Simulation summary

Crystal; Symmetry; System; Method; Remark; Result
the aqueous cleavage of the Y-O bond of Y(OH)2(H2O)-OY(OH)2(H2O) (a cluster model of Y2O3) by HF with H3O⁺; -; 3 further explicit waters, etchant at 1 mol/L, its parts already together, a path on which the metal first binds the new group; PBE0-D3(BJ)/SMD//B3LYP-D4; "this method missed its lab check; the change with temperature is unreliable; the metal has fewer neighbors than in many solids, so may react far more easily than its film; the metal may hold too few waters; ωB97M-V's barriers on metals are below measured ones; forms with a further bridge, which can be much lower, were left out"; log10 of the Eyring rate constant per bond (s⁻¹) at 80 °C and 1 M preassociated etchant 6.5
CH2* → CH* + H* on Si-terminated TaSi2(10-12) with 15.7 Si/nm² preadsorbed; -; supercell area of 1.53 nm²; harmonic transition-state theory on RPBE//rev-vdW-DF2; "the layer has a lower arrangement that the search missed; the barrier may be too high, as the path starts above the reactants' lowest state; the surface itself rearranges; the layer is metastable; only an estimate, as no saddle converged"; "log10(k_1/s⁻¹), forward step, T = 200 °C -5.3; log10(k_1/s⁻¹), forward step, T = 300 °C -2.1; log10(k_1/s⁻¹), forward step, T = 400 °C 0.2"
the reaction IrO(MeCp)* → Ir(MeCp)* + O* on Ir(111); -; -; harmonic transition-state theory on optB88-vdW//rev-vdW-DF2; "the same calculation in rev-vdW-DF2 missed its lab check on barriers; an adsorbate's ring lies on the surface, and has nearly left its metal"; "log10(k_1/s⁻¹), forward step, T = 200 °C 9.2; log10(k_1/s⁻¹), forward step, T = 300 °C 10.1; log10(k_1/s⁻¹), forward step, T = 400 °C 10.7"
gaseous NbCl4(NHMe); -; name: tetrachloro(methylamido)niobium; G0W0@ωB97X-D3(BJ)//ωB97X-D3(BJ); not checked against measurements; "E_B of occupied level 19 (numbered from the HOMO, degenerate levels grouped) 25.1 eV; E_B of occupied level 20 (numbered from the HOMO, degenerate levels grouped) 27.9 eV"
Mo(CO)6 on the clean rutile SnO2(110) surface; -; molecular adsorption, coverage 0.78 nm⁻²; r2SCAN+rVV10; -; "slab deformation energy 0.08 eV; adsorbate contribution to the deformation energy 0.17 eV; adsorbate-surface interaction energy E_int at the adsorbed geometry -1.40 eV; nonlocal dispersion component of E_ads -0.51 eV"
hydrolysis of the Nb–O bond in the Nb2O5 cluster model NbO(OH)2-ONbO(OH)2 by H2O in aqueous solution; -; 3 extra explicit H2O, pure water, hydrolysis reaction; ωB97M-V/SMD//B3LYP-D4; "this method missed its lab check; the metal has fewer neighbors than in many solids, so may react far more easily than its film; the metal may hold too few waters; ωB97M-V's barriers on metals are below measured ones; forms with a further bridge, which can be much lower, were left out"; "gas-phase electronic contribution to the activation free energy at 25 °C 59.1 kJ mol⁻¹; continuum solvation contribution to ΔG‡ at 25 °C -17.0 kJ mol⁻¹; zero-point component ΔE_ZPE of the Gibbs activation energy at 25 °C -2.1 kJ mol⁻¹; thermal enthalpy correction to ΔG‡ (excluding ZPE) at 25 °C -3.4 kJ mol⁻¹; entropic contribution (−TΔS‡) to the Gibbs free energy of activation at 25 °C 5.8 kJ mol⁻¹"
an O vacancy near the interface of HfO2 on Ge(001); -; 1.2 Å into the amorphous HfO2 from interface 1, the upper (001) face of Ge against HfO2, at a site bonded to 1 Ge + 1 Hf; HSE06 hybrid DFT; "one site in one model; one charge is only metastable; includes a wider rearrangement of the stack; the defect moves or rebonds away from this site; not converged with the cell's size; a lower structure may be missing; this method missed its lab check"; "+2/+1 CTL with respect to the VBM of Ge 2.94 eV; energy from the +2/+1 defect level up to the conduction band minimum of germanium -2.28 eV; +2/+1 trap level above the valence band edge of amorphous HfO2 4.84 eV; CTL (+2/+1) depth below the a-HfO2 CBM 0.71 eV; +2/0 CTL with respect to the VBM of Ge 1.64 eV; energy from the +2/0 defect level up to the conduction band minimum of germanium -0.97 eV"
Mg3CdTe4; P-43m, No. 215; Li on the Cd site, alloy with ordered site occupancies, growth conditions best suited to forming the defect, μ_Li − μ_Li(elemental) = -1.72 eV, μ_Cd − μ_Cd(elemental) = -0.94 eV; r2SCAN+rVV10 with HSE06 band edges; not checked against measurements; "E_f(q = +1, E_F = E_VBM) 1.27 eV; E_f(q = -1, E_F = E_VBM) 1.65 eV; defect formation energy at mid-gap 0.27 eV"
BN; F-43m; Si migration by the interstitial mechanism, path: the lowest for long-range travel, charge +2; DFT (PBEsol); "a rival form or path lies close; not checked against measurements"; "lowest principal value of the elastic dipole difference, saddle point minus orientation-averaged ground state (positive = expansive) -16.2 eV; intermediate principal component of the activation elastic dipole, saddle point minus orientation-averaged ground state (positive if it expands the crystal) -12.0 eV; largest principal value of the saddle-point elastic dipole tensor relative to the orientationally averaged ground-state dipole tensor (positive for lattice expansion) 16.9 eV"
wurtzite GaN; P63mc; B on Ga's site next to a vacancy of N, charge +1, C3v symmetry; HSE06 at r2SCAN's lattice; -; average distance between the defect B atom and 3 neighboring N atoms 1.529 Å
amorphous In-Zn oxide (In:Zn = 1:2); -; "O atom (bonded to 2 In and 2 Zn; to 2 In and 3 Zn without the defect; 3.31 Å from the defect) at an O vacancy with one H 2.4 Å away (charge -1; as H on metal; the missing O was bonded to 2 In and 2 Zn; the metals nearest to the vacant site are In at 1.8 Å, Zn at 2.2 Å, In at 2.4 Å, Zn at 2.4 Å and Zn at 3.5 Å)"; r2SCAN meta-GGA; "not checked against measurements; a learned potential made the glass; it may ionize in a larger cell; metals trap two of the electrons, and in HSE06 such forms are almost never as stable as charge +1; without the cell's charged background, about 0.2 eV higher per unit of positive charge; with the core hole its sign may differ"; "O 1s XPS binding energy shift (initial-state approximation) referenced to the mean of all O sites in the defect-free film -0.63 eV; initial-state chemical shift of the O 1s XPS binding energy from the same atom's defect-free value -0.01 eV"
low-cristobalite SiO2(101) (single-silanol coverage: 4.9 nm⁻²); -; "gain peak (mostly the O-H stretch of hydrogen-bonded OH bonded to Si; the lower in wavenumber of 2 such) in the infrared difference spectrum (after less before, reacting groups only, field normal to the surface, 20 cm-1 line width) of the step O-H* + HfCp(NMe2)3 → O-Hf(C5H5)(NMe2)2* + HNMe2, 1.6 nm² surface cell"; r2SCAN+rVV10; "such values missed their lab check in r2SCAN+rVV10; the product may have lower forms"; harmonic frequency ω 2596 cm^-1
loss of one N(CH3)2 ligand from Al(N(CH3)2)3Cl* to form Al(N(CH3)2)2Cl* + N(CH3)2* on the aluminum/ruthenium-terminated RuAl(110) facet; -; -; harmonic transition-state theory on optB88-vdW//rev-vdW-DF2; the same calculation in rev-vdW-DF2 missed its lab check on barriers; "log10(k_1/s⁻¹), forward step, T = 200 °C 8.1; log10(k_1/s⁻¹), forward step, T = 300 °C 8.8; log10(k_1/s⁻¹), forward step, T = 400 °C 9.4; log10 k_b (s⁻¹ per site, unit coverages) at 300 °C 4.5"
amorphous In-Ga-Zn oxide (In:Ga:Zn = 4:1:1); -; "O atom (bonded to 3 In; 2.99 Å from the defect) at an O vacancy holding one H (charge +1; as H on metal; the missing O was bonded to 3 In; nearest metals In at 2.1 Å, In at 2.3 Å, In at 2.5 Å, In at 3.1 Å and In at 3.2 Å)"; LAK on r2SCAN geometries; "such values missed their lab check; a learned potential made the glass"; C_Q(¹⁷O) 4.04 MHz
monoclinic gallium oxide; -; Fe on the Ga site, charge -1, spin 2, on the Ga site with 6 O at a mean 2.00 Å, about Cs symmetry, nucleus: Ga with 4 O at 1.81 to 1.87 Å, 3.34 Å from the atom with the most spin, mean of 2 alike; DD-PBE0 on HSE06 geometries; -; "C_Q(⁶⁹Ga) 19.2 MHz; spin-up minus spin-down electron count in the atom's Voronoi cell 0.005 electrons"
bare m-HfO2(-111) surface; -; Si atom (bonded to H and 3 C) of intact adsorbed SiHMe3, adsorbed at a surface density of 0.76 × 10¹⁴ per cm²; r2SCAN on r2SCAN+rVV10 geometries; -; "Bader effective charge of silicon in the ground state 2.75 e; Q_Bader of Si (final state, incl. core-hole charge) 1.77 e; increase in the adsorbate's Bader electron population with the core hole (an overestimate of the charge transfer) 0.14"
Si(GeH3)3–OH + H2O (aqueous Si–O cleavage assisted by H3PO4, SiGe cluster model); -; plus 3 explicit H2O, etchant conc. 1 M, proceeding associatively; ωB97M-V/C-PCM//B3LYP-D4; this method missed its lab check; "maximum Gibbs energy rise from the reactants or any minimum to a later transition state at 25 °C 88.4 kJ mol⁻¹; log10(k_Eyring/s⁻¹) per bond at 25 °C with 1 mol/L etchant -2.7"
an N vacancy with added H near the interface of Al2O3 on GaN(0001); -; 4.1 Å into the GaN from interface 1, the Ga face, (0001), of GaN against Al2O3; HISS; "one site in one model; shallow levels aren't counted; the passivant doesn't stay bonded at the defect; its depth differs with its charge"; "q(E_F = E_VBM), GaN 4 e; equilibrium charge state with E_F at the conduction band edge of GaN 0.00 e"
glassy In2O3; -; "O atom (bonded to 4 In; to 3 In without the defect; 3.06 Å from the defect) at interstitial H (charge -1; as a hydroxyl; nearest metals In at 2.6 Å, In at 2.7 Å, In at 2.7 Å, In at 2.9 Å and In at 2.9 Å)"; r2SCAN meta-GGA; "not checked against measurements; a learned potential made the glass; metals trap two of the electrons, and in HSE06 such forms are almost never as stable as charge +1; includes a lasting rearrangement of the glass; without the cell's charged background, about 0.2 eV higher per unit of positive charge; with the core hole its sign may differ"; "O 1s XPS binding energy shift (initial-state approximation) referenced to the mean of all O sites in the defect-free film 0.05 eV; initial-state chemical shift of the O 1s XPS binding energy from the same atom's defect-free value -0.37 eV"
Br-doped ZnTe (F-43m, 6.25% of Te sites substituted, 1.1×10²¹ cm⁻³); -; non-SOC calculation, ordered array of charge-neutral dopants, undoped r2SCAN+rVV10 cell parameters; TASK on r2SCAN geometries; the same calculation in HSE06 missed its lab check; calculated E_g(doped) − E_g(undoped), taken between host-like band edges -0.166 eV
InP (indium phosphide); -; defect pair of Si on the In site and a missing In atom, minimum-energy configuration at every charge state; HSE06 hybrid DFT; -; "hydrostatic strain-induced shift in formation energy for charge state q = -1 at ΔV/V = -1.5%, with E_F at the valence band maximum -226 meV; hydrostatic strain-induced shift in formation energy for charge state q = -1 at ΔV/V = +1.5%, with E_F at the valence band maximum 194 meV; ΔE_f at -2% biaxial strain in the (001) plane, lowest-energy defect orientation, q = -1, E_F = E_VBM -435 meV; ΔE_f at +2% biaxial strain in the (001) plane, lowest-energy defect orientation, q = -1, E_F = E_VBM 30 meV; ΔE_form (-1% strain, uniaxial stress ∥ [110], q = -1, E_F at VBM, most stable orientation) -147 meV; ΔE_form (+1% strain, uniaxial stress ∥ [110], q = -1, E_F at VBM, most stable orientation) -11 meV"
VSi2 (vanadium disilicide); P6_222, No. 180; (10-11) cleavage, crystal structure: C40; r2SCAN meta-GGA; "this method missed its lab check; r2SCAN probably overstates the clean faces' magnetism; leaves out plastic flow and lattice trapping"; "minimum Griffith mode-I fracture toughness over crack-front directions 1.28 MPa m^0.5; maximum Griffith mode-I fracture toughness over crack-front directions 1.29 MPa m^0.5"
polar o-phase (Pca21) Hf0.5Zr0.5O2(001) with CoAl(110) top and bottom contacts shorted together; -; idealized single-domain stack with sharp interfaces, ordered alloy film of 8 cation planes, its in-plane lattice imposed on CoAl (CsCl prototype), polarization taken as the change from cubic fluorite; PBEsol on r2SCAN+rVV10 geometries; "not checked against measurements; the electrode is strained by up to 6.9%; sensitive to spin"; normal component of the electric field within the film (negative if directed against the polarisation) 6.1 MV/cm
TiN (titanium nitride); Fm-3m, No. 225; freestanding NW (wire axis ∥ [100], D = 1.6 nm), 90 atoms per unit cell, composition Ti45N45; PBEsol on rescaled r2SCAN geometries; this method missed its lab check on elements' work functions; workfunction ϕ 2.88 eV